crystal & symmetry & case & functional & remark & mean atomic volume [Å^3/atom] \\
\hline
MnPdNi2 & C2/m & - & HSE06 & doubtful: it relaxed to a cell whose proportions differ from the given one's by over 8% & 13.4 \\
SrMg2Sn2 & I4/mmm & - & rev-vdW-DF2 & - & 29.2 \\
CdAl2SeTe3 & P1 & +1.5% uniaxial strain along [010] & PBEsol & - & 30.3 \\
Ti2WIn & P4/mmm & - & PBEsol & - & 17.0 \\
Zr2N & P-3m1 & - & r²SCAN & - & 16.4 \\
PbCdSSe & C2/m & - & SevenNet-0 (machine-learned potential) & - & 25.4 \\
Ag2HgSiS4 & I-42m & - & PET-OMat-S (machine-learned potential) & - & 23.0 \\
ordered Ga0.75Al0.25Sb & Amm2 & +2.4% uniaxial strain parallel to [001] & HSE06 & - & 29.3 \\